{"compound": "a single Ni adatom at a B step (with a triangular microfacet) of Ag(111)", "method": "RPBE", "remark": "the same calculation in r2SCAN+rVV10 missed its lab check on metal adatoms", "adsorption energy at the step foot, relative to the free atom (negative = bound) [eV]": -2.672}
{"compound": "isolated Cr adatom at a close-packed step edge of Al(100)", "method": "r²SCAN+rVV10", "remark": "this method missed its lab check on metal adatoms", "adsorption energy at the step foot, relative to the free atom (negative = bound) [eV]": -2.903}
{"compound": "isolated Mn adatom at a close-packed step edge of Rh(100)", "method": "RPBE", "remark": "the same calculation in r2SCAN+rVV10 missed its lab check on metal adatoms", "adsorption energy at the step foot, relative to the free atom (negative = bound) [eV]": -3.884}
{"compound": "isolated Pd adatom at a close-packed step edge of Pt(100)", "method": "GGA-PBEsol", "remark": "the same calculation in r2SCAN+rVV10 missed its lab check on metal adatoms", "adsorption energy at the step foot, relative to the free atom (negative = bound) [eV]": -4.430}